Computed values

r²SCAN with spin–orbit coupling predicts that LiSrAs (Pnma, #62) has a undoped Seebeck coefficient with scattering by density of states (900 K) of 182 μV/K.
HSE06 with spin–orbit coupling gives electrons as charge carriers in Be$_2$PN$_3$ (Cmc2$_1$, #36) a Seebeck coefficient at 600 K (doping 1e+18 per cm³) of -520 μV/K, a Seebeck coefficient at 600 K (doping 1e+19 per cm³) of -324 μV/K, a Seebeck coefficient at 600 K (doping 1e+20 per cm³) of -160 μV/K and a Seebeck coefficient at 600 K (doping 1e+21 per cm³) of -102 μV/K.
r²SCAN with spin–orbit coupling gives holes in wolframite-type MgMoO4 (P2/c) a Seebeck coefficient at 600 K (doping 1e+18 per cm³) of 818 μV/K, a Seebeck coefficient at 600 K (doping 1e+19 per cm³) of 620 μV/K, a Seebeck coefficient at 600 K (doping 1e+20 per cm³) of 422 μV/K and a Seebeck coefficient at 600 K (doping 1e+21 per cm³) of 228 μV/K.
r²SCAN+U gives Ni3Se4O10Cl2 (C2/m) an isochoric specific heat at 298 K of 0.516 J/(g K).
r²SCAN+U gives ZnMn$_2$O$_4$ (I4$_1$/amd, #141) a rms displacement at 298 K (Zn, c) of 0.076 Å, a rms displacement at 298 K (Zn, perpendicular to c) of 0.075 Å, a rms displacement at 298 K (Mn, c) of 0.075 Å, a rms displacement at 298 K (Mn, perpendicular to c) of 0.061 Å, a rms displacement at 298 K (O, c) of 0.083 Å and a rms displacement at 298 K (O, perpendicular to c) of 0.070 Å.
r²SCAN gives V$_7$Ge (Pm$\bar{3}$, #200) a superconducting gap of 0.99 meV, a gap spread of 26 %, a London penetration depth of 91 nm, a coherence length of 25 nm, a Sommerfeld coefficient with phonon enhancement of 33 mJ/(K² mol of formula units) and a states of both spins at Fermi level of 1.05 per eV per atom.
PBEsol with spin–orbit coupling predicts that Sr2Pt2Cu (Immm) has a highest phonon energy of 26 meV.
r²SCAN+rVV10 predicts that Ba$_3$SiS$_5$ (Pnma, #62) has an isochoric specific heat at 298 K of 0.339 J/(g K).